DFT results

DFT-r2SCAN run on K6Fe2O5 [Cm] finished: largest spin moment on one atom = 3.451 μB
MACE-MPA-0 (machine-learned potential) run on Ge4Se5S [C2/m] (remark: doubtful: it relaxed to a cell whose proportions differ from the given one's by over 8%) finished: lowest optical phonon at the zone centre (negative if imaginary) = -75.28 cm⁻¹
WC run on Ni₈Nb₃Ta [P3m1, trigonal] finished: density of states within about 0.4 eV of the Fermi level = 1.322 states/eV per atom
PET-MAD-S 1.6 (machine-learned potential) run on SnAu [Cmmm, orthorhombic] finished: energy relative to the P4/mmm structure = 0.00 meV/atom
PET-OMat-S (machine-learned potential) run on Zr2MnIr2CuAl2 [Fmm2] finished: bulk modulus = 162 GPa
DFT-r2SCAN run on Sn₆NO [R3̄, rhombohedral], in the unit cell of V₆NO finished: density of states within about 0.2 eV of the Fermi level = 0.475 states/eV per atom
DFT-HSE06 run on Pt₂CaGeSi [P4/nmm, tetragonal] finished: bulk modulus = 119 GPa
DFT-r2SCAN run on Ga₂Ti₅ [C2/m, monoclinic] finished: energy of formation = -0.35 eV/atom
DFT-r2SCAN run on Nb2WMo4 [Fmm2], +3.6% uniaxial strain along [010] finished: lattice constant a = 3.174 Å, lattice constant b = 4.686 Å, lattice constant c = 31.04 Å, density = 10.84 g/cm³, mean distance to the nearest neighbour = 2.709 Å, shortest distance from W to its first shell of neighbours = 2.688 Å
OFR2 run on GaZnNi₄Hf₂ [P312, trigonal] (remark: doubtful: it includes the strain energy of another functional's geometry) finished: energy relative to the P-3m1 order = -0.156 meV/atom
DFT-PBEsol run on CsBrCl₂ [P6₃/mmc, hexagonal], (0001) in-plane biaxial strain of +1% finished: volume = 49.6 Å³/atom
DFT-PBEsol run on Mg2HgZnS4 [I-42m] finished: volume = 22.3 Å³/atom
r2SCAN-L run on Pd₅Pt₂ [C2/m, monoclinic], (001) in-plane biaxial strain of +2% finished: density of states within about 0.2 eV of the Fermi level = 1.970 states/eV per atom
vdW-DF2 run on Zr4Ta4SiGe3 [Pm] (remark: doubtful: it includes the strain energy of another functional's geometry) finished: energy of formation = -0.41 eV/atom
DFT-HSE06 run on PuSe2 [P4/nmm], +1% biaxial strain in the (001) plane finished: density of states within about 0.2 eV of the Fermi level = 0.160 states/eV per atom, spin polarisation near the Fermi level = 19.13 %, largest spin moment on one atom = 4.777 μB
r2SCAN+D3(BJ) run on C₃H₁₂GaN [R3m, rhombohedral] (remark: doubtful) finished: mean electron mass = 2.00 m_e